Computed values

Task: estimate the rev-vdW-DF2 result for the band of the torsion of CH3 bonded to N (mixed with the skeletal bend at Hf bonded to three N and O; 2 modes per cell) at the reacting site after the step O-H* + Hf(NMe2)4 → O-Hf(NMe2)3* + HNMe2 on dimerized Ge(100)-(2×1) slab with one Ge–OH and one Ge–H bond per dimer (all Ge–OH on the same side of the row) (computational cell 1.3 nm² in area) (remark: not checked against measurements; the product may have lower forms).
Answer: IR intensity per cell with the field normal to the surface 0.0 km/mol

Task: estimate the ωB97M-V/SMD//B3LYP-D4 result for the aqueous cleavage of the Si-Si bond of SiH2(OH)-SiH2SiH3 (a cluster model of silicon) by HF (3 further explicit waters, etchant at 1 mol/L, an alternative to the lowest path found, associative path) (remark: this method missed its lab check).
Answer: Gibbs energy of activation at 25 °C taken as the largest increase from the reactants or any preceding minimum 76.8 kJ/mol

Task: estimate the scalar-relativistic r2SCAN result for a free pair of neutral neon and chromium atoms (energetically lowest electronic state obtained).
Answer: E_HOMO at R = 0.125 Å -6.02 eV, E_HOMO at R = 0.15 Å -5.50 eV, E_HOMO at R = 0.2 Å -4.16 eV, E_HOMO at R = 0.25 Å -3.98 eV, E_HOMO at R = 0.3 Å -4.23 eV and E_HOMO at R = 0.35 Å -4.59 eV

Task: estimate the rev-vdW-DF2 result for the surface reaction H₂(ad) → 2 H(ad) on Rh(111) with coadsorbed CH₂CHCH₂ (3.0 nm⁻²) (slab area 1.01 × 10⁻¹⁴ cm² per cell).
Answer: d(H–H) at the saddle point for the bond being cleaved 0.99 Å, magnitude of the imaginary vibrational wavenumber at the saddle point, slab kept rigid 177 cm⁻¹, Bader charge on the adsorbate in the transition state (net) -0.01 e and ZPE correction to the forward barrier -0.03 eV

Q: What does r2SCAN+rVV10 give for HfO₂ (polar orthorhombic Pca2₁) doped with Sc on 6.25% of the cation sublattice and charge-balanced by vacancies on 1.56% of O sites (zero stress, single Hf₃₀Sc₂O₆₃ SQS, homogeneous polarization switching via Pbcm, O ions crossing the cation planes) (remark: this method missed its lab check; real films switch at far lower fields)?
A: The intrinsic Ec from the steepest slope of the path (forward) is 18.4 MV/cm and the backward-switching intrinsic Ec, from the steepest gradient of the energy–polarization path is 18.1 MV/cm.

Q: What does transition-state theory on r2SCAN+rVV10 give for the reaction [C4H9S]* + Ru(EtCp)2 → EtCp* + [C4H9S]Ru(EtCp) (Ru(EtCp)2 = bis(ethylcyclopentadienyl)ruthenium) at a full inhibitor layer of butanethiol (bound by BuSH + OH* → C4H9S* + H2O; 5.2 per nm²), less one molecule per cell, on amorphous InGaZnO4 with 6.9 OH per nm² (1.16 nm² cell, gas at 10 Pa) (remark: not checked against measurements; a lower path may exist; from a constrained structure, not a true saddle; one patch of a glass that a learned potential made; the slab has a lower form; with estimated vibrations)?
A: The log₁₀ of the Arrhenius prefactor for the surface reaction starting from the adsorbed state, in s⁻¹, at 250 °C is 12.7 and the log10 of the rate constant from the adsorbed state in s⁻¹ at 250 °C is -30.6.

Q: What does transition-state theory on ωB97M(2)//PBE0-D3(BJ) give for the gas-phase reaction PH2(tBu) + NH3 → PH2(NH2) + isobutane (remark: not checked against measurements; the barrier from the reactants' complex may be much higher)?
A: The log10 of the effective first-order rate constant in s⁻¹ for 100 Pa of coreactant at 200 °C is -29.8, the log10 of the effective first-order rate constant in s⁻¹ for 100 Pa of coreactant at 300 °C is -24.1 and the log10 of the effective first-order rate constant in s⁻¹ for 100 Pa of coreactant at 400 °C is -20.2.

Task: estimate the r2SCAN+rVV10 result for one N2 molecule in phosphorus-doped oxide (PSG) with 1 P per 8 Si (Si₃₂P₄O₇₄ cell) (transition state, bottleneck of one cell, ring atoms: 9 Si, 1 P and 10 O, center to nearest atom of unperturbed glass: 2.15 Å, shortest contact: 2.56 Å for N–O) (remark: the glass is a bond-switching model).
Answer: molecular Bader charge -0.03 e, molecular bond distance d_mol 1.112 Å, maximum atomic displacement of the glass 0.55 Å and glass strain energy 0.45 eV

Q: What does HSE06 on r2SCAN geometries give for an O atom (bonded to 2 In and 1 Ga at 1.85 to 2.12 Å) in In-Ga-Zn oxide (amorphous, 4:1:1 metal atomic ratio) (pristine structure from quench run 1) (remark: such values missed their lab check; a learned potential made the glass)?
A: The electric quadrupole coupling constant C_Q of the O-17 nucleus is 4.08 MHz.

Task: estimate the HSE06 result for Sn_Ga with added H near the a-SiO₂/a-InGaZnO₄ interface (at a depth of 2.6 Å in amorphous InGaZnO₄ from interface 1) (remark: one site in one model; not checked against measurements).
Answer: ΔE of the passivation reaction with H₂ molecules as reference, EF = midgap of a-InGaZnO₄ (ΔE < 0 exothermic) -1.60 eV

Task: estimate the PBEsol result for tetragonal (P42/nmc) HfO2 with uncompensated vacancies on 3.12% of the O sites (clamped to the polar phase's (111) plane at -2% biaxial strain, in its own lowest orientation, Hf32O62 cell) (remark: not checked against measurements; the tetragonal cell is distorted, and is tetragonal only on average).
Answer: shortest cell edge in the pseudocubic setting 5.091 Å, length of the middle pseudocubic axis 5.092 Å and largest pseudocubic lattice parameter 5.242 Å

Q: What does ωB97M-V//r2SCAN+rVV10 give for the reaction [C2H3O2]* + MoO2Cl2 → Cl* + [C2H3O2]MoO2Cl at a full inhibitor layer of acetic acid (bound by AcOH + OH* → C2H3O2* + H2O; 3.4 per nm²), less one molecule per cell, on amorphous WO₃ with 4.1 OH/nm² (model of the native oxide on W) (1.46 nm² of surface per supercell) (remark: not checked against measurements; one patch of a glass that a learned potential made)?
A: The ΔE_rxn (separated reactants → adsorbed products) is -0.82 eV and the E(separated products) − E(separated reactants) is 0.02 eV.

Q: What does r2SCAN with a full core hole give for an O atom (of a hydroxyl; neighbours Zn at 1.94 Å (which has 4 O), Zn at 1.98 Å (4 O), Zn at 2.16 Å (4 O); H at 0.998 Å; 1.0 Å from the defect) at interstitial H (charge +1; as a hydroxyl; nearest metals Zn at 2.2 Å, Zn at 2.4 Å, Ga at 2.4 Å, Zn at 2.5 Å and Zn at 2.5 Å) in In-Ga-Zn oxide (amorphous, 1:3:2 metal atomic ratio) (1 eV broadening, energies calibrated against the measured ZnO peak) (remark: not checked against measurements; a learned potential made the glass)?
A: The σ_peak (O K-edge absorption, 1st of 3 peaks) is 1.10 Mb, the X-ray absorption cross-section σ at the 2nd of 3 O K-edge peaks is 0.87 Mb and the O K-edge absorption cross section at the 3rd of 3 peaks is 1.12 Mb.

Task: estimate the scalar-relativistic r2SCAN result for a free pair of neutral aluminum and cadmium atoms (energetically lowest electronic state obtained).
Answer: E_HOMO at R = 0.2 Å -4.04 eV, E_HOMO at R = 0.25 Å -4.89 eV, E_HOMO at R = 0.3 Å -5.35 eV, E_HOMO at R = 0.35 Å -7.12 eV, E_HOMO at R = 0.4 Å -6.73 eV and E_HOMO at R = 0.45 Å -6.71 eV

Q: What does RPBE + defect scattering theory give for off-center H on Si's site in cobalt disilicide (CoSi₂) (No. 225) (remark: not checked against measurements)?
A: The Δρ0/c in the dilute limit is 20.4 μΩ cm per at.%.

Q: What does PBEsol on r2SCAN geometries give for dissolved Si in diniobium nitride (Nb₂N) (No. 162) (rich limits from the elemental reference phases or the onset of spontaneous vacancy formation, neglecting secondary compound phases) (remark: the same calculation in r2SCAN missed its lab check)?
A: The equilibrium activation energy Q for diffusion via Nb vacancies in the Nb-rich limit, measured from its lowest-energy site is 6.45 eV and the activation energy for Nb-vacancy-mediated diffusion at equilibrium under N-rich conditions, referenced to the most stable site is 3.93 eV.

Task: estimate the r2SCAN+rVV10 result for a free-standing α-Al₂O₃(0001) slab (corundum, R-3c) with 8 cation layers (Miller indices refer to a 4.8 × 4.8 × 13.0 Å cell, 1 O per 20 Å² cell on each surface replaced by 2 Cl each) (remark: not checked against measurements).
Answer: average net cation charge from Bader analysis in cation layer 1 from the surface, mean of both surfaces 2.48 e, average net cation charge from Bader analysis in cation layer 2 from the surface, mean of both surfaces 2.51 e, average net cation charge from Bader analysis in cation layer 3 from the surface, mean of both surfaces 2.52 e and average net cation charge from Bader analysis in cation layer 4 from the surface, mean of both surfaces 2.52 e

Q: What does HSE06 + Boltzmann transport with a constant mean free path give for tetragonal BaNi₂P₄ (at the r2SCAN equilibrium geometry) (remark: the same calculation in r2SCAN missed its lab check)?
A: The ordinary low-field Hall coefficient RH for B ∥ a at 295 K (negative for electrons) is 8.05 ×10⁻¹⁰ m³/C, the low-field ordinary Hall coefficient RH at 295 K for B ∥ c is 8.02 ×10⁻¹⁰ m³/C and the low-field ordinary Hall constant at 295 K, averaged over field directions (positive if hole-like) is 8.04 ×10⁻¹⁰ m³/C.

Q: What does r2SCAN give for the 12 non-hydroxyl O atoms (those within 4 Å of the defect) at interstitial H (charge +1; as a hydroxyl; nearest metals Ga at 2.4 Å, Ga at 2.7 Å, In at 2.8 Å, Ga at 3.1 Å and Ga at 3.4 Å) in In-Ga-Zn oxide (amorphous, 3:2:1 metal atomic ratio) (remark: not checked against measurements; a learned potential made the glass; without the cell's charged background, about 0.2 eV higher per unit of positive charge)?
A: The mean O 1s ΔBE (initial state, same atoms, defective minus defect-free) is 0.13 eV.

Task: estimate the transition-state theory on r2SCAN+rVV10 result for the reaction [C3H4F3S]* + MoCl5 → Cl* + [C3H4F3S]MoCl4 at a full inhibitor layer of CF3C2H4SH (bound by CF3C2H4SH + NH2* → C3H4SF3* + NH3; 3.4 per nm²) on amorphous Si3N4 with 4.3 NH2 and 4.3 NH per nm² (1.16 nm² cell, gas at 10 Pa) (remark: not checked against measurements; an unconfirmed saddle; its edge-sharing tetrahedra may be unusually reactive; one patch of a glass that a learned potential made; the separated products may be too high; the slab has a lower form; with estimated vibrations).
Answer: log10 of the net rate per site in s⁻¹ at 250 °C, for this reaction in the absence of competing ones -9.3, log10 of the net rate per site in s⁻¹ at 400 °C, for this reaction in the absence of competing ones -7.7 and log10 of the net rate per site in s⁻¹ at 550 °C, for this reaction in the absence of competing ones -6.6

Task: estimate the dielectric-dependent range-separated hybrid r2SCAN result for free-standing monolayer TiS3 (remark: such values missed their lab check).
Answer: valence band maximum vs. vacuum -6.03 eV

Q: What does PBE0-D3(BJ)//ωB97X-D3(BJ) give for gaseous Ir(PF3) (name: (trifluorophosphine)iridium) (remark: not checked against measurements)?
A: The vertical IP is 8.49 eV and the first adiabatic ionization energy is 8.23 eV.

Task: estimate the r2SCAN+rVV10 result for an isolated slab with 8 metal-atom layers built from bulk ferroelectric Pca21 ZrO₂ in the (011) orientation (c as the polar axis, biaxial strain of +1.5%, OH⁻/H⁺ adsorbed on the positive/negative polar surfaces, 1 each per 39 Å²) (remark: not checked against measurements).
Answer: mean metal–ligand bond distance ⟨d⟩ in metal layer 7 numbered from the positive polar face 2.162 Å and mean metal–ligand bond distance ⟨d⟩ in metal layer 8 numbered from the positive polar face 2.099 Å

Q: What does transition-state theory on RPBE with r2SCAN+rVV10's prefactor give for a single antimony adatom at a close-packed step of Mo(110) (remark: the same calculation in r2SCAN+rVV10 missed its lab check on barriers)?
A: The single-path rate of terrace migration by hopping at 25 °C is 850 s⁻¹, the single-path rate of terrace migration by hopping at 100 °C is 64000 s⁻¹, the single-path rate of terrace migration by hopping at 250 °C is 8.9e+06 s⁻¹ and the single-path rate of terrace migration by hopping at 400 °C is 1.4e+08 s⁻¹.